Simulation summary

- Bi1 Sb1 Se2 Te1 [R3m, rhombohedral]: PET-OMat-S+D3(BJ) (machine-learned potential) single-crystal elastic constant C44 23.01 GPa, νH 0.272
- C3 Hf1 Ta2 [I4/mmm, tetragonal]: PET-OMAD-S (machine-learned potential) single-crystal elastic constant C44 119.9 GPa
- C2 Si1 Ti1 [P63mc, hexagonal]: MACE-MPA-0 (machine-learned potential) single-crystal elastic constant C44 52.73 GPa, νH 0.340, longitudinal acoustic velocity (polycrystalline average) 8.411 km s⁻¹, transverse wave speed cT in a polycrystalline solid 4.145 km s⁻¹, Debye temperature ΘD from the average sound velocity 607.7 K
- Al2 C4 Ta3 Zr3 [P-3m1, trigonal]: PET-MAD-S 1.6 (machine-learned potential) single-crystal elastic constant C44 145.6 GPa, νH 0.220
- Sn2GeSi [R3m]: PET-OMat-S+D3(BJ) (machine-learned potential) single-crystal elastic constant C44 28.57 GPa, νH 0.240, empirically estimated Vickers hardness 4.842 GPa, longitudinal acoustic velocity (polycrystalline average) 4.328 km s⁻¹, transverse wave speed cT in a polycrystalline solid 2.530 km s⁻¹, Debye temperature ΘD from the average sound velocity 275.0 K
- Ni3Zn2Al [P4/mmm]: MACE-MPA-0 (machine-learned potential) single-crystal elastic constant C44 108.8 GPa
- Bi1 Ga1 O2 Sr6 [P4/mmm, tetragonal]: SevenNet-l3i5 (machine-learned potential) single-crystal elastic constant C44 16.99 GPa, highest Γ-point phonon frequency of the simulation cell 254.1 cm-1, νH 0.243, longitudinal acoustic velocity (polycrystalline average) 3.244 km s⁻¹, transverse wave speed cT in a polycrystalline solid 1.891 km s⁻¹, Debye temperature ΘD from the average sound velocity 205.7 K
- Hg2 Mg1 Te3 [I-4m2, tetragonal]: SevenNet-l3i5 (machine-learned potential) single-crystal elastic constant C44 17.10 GPa, νH 0.344, longitudinal acoustic velocity (polycrystalline average) 2.844 km s⁻¹, transverse wave speed cT in a polycrystalline solid 1.387 km s⁻¹, Debye temperature ΘD from the average sound velocity 140.0 K